Computed values

Li2BaTiSe4 [I-42m] by r2SCAN+rVV10 → conduction-band effective mass 2.70 m₀
intermetallic La2Ni3RuGa4 [P-4m2] by r2SCAN (remark: metallic, and in good metals electrons carry most of the heat) → Pugh's ratio B/G 2.88, longitudinal wave speed c_L 4.56 km/s, shear-wave speed c_s 2.22 km/s, Debye sound velocity v_D 2.50 km/s, Debye temperature T_D 285 K, minimum lattice thermal conductivity κ_min 0.74 W/m·K
intermetallic TiV4Al5 [P4/mmm] by r2SCAN → shortest Al–Al distance 2.71 Å, shortest Ti–Ti distance 2.71 Å, shortest V–V distance 2.71 Å
thallium silver chromium sulfide Tl2AgCrS4 [C2/c] by r2SCAN+rVV10 → chromium 3d band centre (filled states only, Fermi level at zero) -3.01 eV, 3p-projected electron count per S site in the occupied bands 4.5, sulfur 3p band centre (filled states only, Fermi level at zero) -2.96 eV